Crystal, Space group, Method, Calculated band gap [eV]
tetragonal Cu2Pt2TeS3, "I4/mmm, no. 139", PBEsol, 0.00